Simulation summary

Within r2SCAN, BaLaNi2 (space group Amm2) is found to have an unscreened free-carrier plasma energy ħω_p of 2.54 eV, a minimum Drude plasma frequency over polarization directions of 2.07 eV, a lowest-energy plasmon of 10.17 eV, a localised surface plasmon Q factor (−ε_1/ε_2) for 633 nm light of 0.01, a solar energy absorption of an opaque layer of 45 % and a luminous transmittance T_lum for a 10 nm thin film of 27 %.
Sc2GeSe (space group Pmmn) was studied in r2SCAN, where its mean Bader atomic volume of scandium equals 11.5 Å³, its mean Bader atomic volume of germanium equals 30.8 Å³ and its mean Bader atomic volume of selenium equals 29.7 Å³.
CaLa2SnO6 (space group R-3) was studied in r2SCAN, where its mean Bader charge on calcium atoms equals 1.56 e, its mean Bader charge on lanthanum atoms equals 2.13 e, its mean Bader charge on tin atoms equals 2.53 e and its mean Bader charge on oxygen atoms equals -1.39 e.
CsRb2K2P4 (space group C2/m) was studied in r2SCAN+rVV10 shifted to the HSE06 gap, where its refractive index n for 589 nm light polarised nearly perpendicular to (010) equals 2.03, its n (λ = 589 nm, E at 38° to c) equals 2.05 and its refractive index n at 11° from [100] (λ = 589 nm) equals 2.42.
Co2Ir (space group C2/m) was studied in r2SCAN, where its N(E_F) including spin-orbit coupling equals 0.85 per eV per atom and its cohesive energy E_c including the spin-orbit interaction equals 5.17 eV per atom.
ScZrRu2 (space group P4/mmm) was studied in r2SCAN, where its shear modulus μ equals 82.7 GPa, its elastic modulus equals 214 GPa, its lateral contraction ratio ν equals 0.29, its theoretical density equals 8.36 g cm⁻³, its incompressibility K equals 173 GPa and its universal anisotropy index (5G_V/G_R + K_V/K_R − 6) equals 0.47.
Within r2SCAN, Zr2MnNi2 (space group Immm) is found to have a largest spin magnetic moment in an atom-centered sphere of 3.45 Bohr magnetons.
Within r2SCAN, Na10O3Cl4 (space group I4/mmm) is found to have a mean Bader atomic volume of sodium of 9.6 Å³, a mean Bader atomic volume of oxygen of 21.1 Å³ and a mean Bader atomic volume of chlorine of 39.2 Å³.
Within r2SCAN, ordered CaTiGe0.25Si0.75O5 (space group P1) is found to have a mean Bader charge on calcium atoms of 1.64 e, a mean Bader charge on titanium atoms of 2.40 e, a mean Bader charge on germanium atoms of 2.46 e, a mean Bader charge on silicon atoms of 3.31 e and a mean Bader charge on oxygen atoms of -1.43 e.
Within r2SCAN, La3Pd3Zn (space group Cmcm) is found to have an enthalpy of formation of -0.75 eV per atom.
Rb2Pt(OH)6 (space group R-3) was studied in r2SCAN shifted to the HSE06 gap, where its photon energy at which the direct absorption coefficient reaches 1 μm⁻¹ equals 4.80 eV, its theoretical E_onset − E_g equals 0.54 eV, its photon energy at which the direct absorption coefficient reaches 10 μm⁻¹ equals 6.09 eV, its absorption coefficient at 589 nm from direct transitions equals 0.00 per μm and its ideal solar cell efficiency η (thickness L = 0.5 μm, direct absorption) equals 0.0 %.
Within r2SCAN, ScHfTi (space group P-6m2) is found to have a volume of 20.9 Å³ per atom.